Simulation summary

According to rVV10, As substituting for S (site 2 of 10) in Hf2Zr2VS10 [P3m1] (1 in 30) has a substitution energy of 2.84 eV.
According to HSE, a chromium-for-silicon substitution in A15 Nb₃Si [Pm-3n, #223] (1 out of 8) has a substitution energy of 2.76 eV.